Calculated properties

When Si₂GeSn (Cm, monoclinic) (-1.5% [010] uniaxial strain) is calculated with GFN1-xTB (tight binding), the volume is 24.2 Å³/atom.
When Na3H2At (I4/mmm) (+1% biaxial strain in the (001) plane) is calculated with rev-vdW-DF2, the energy relative to the unstrained cell is 0.736 meV/atom and the mean in-plane stress, positive in tension is 0.516 GPa.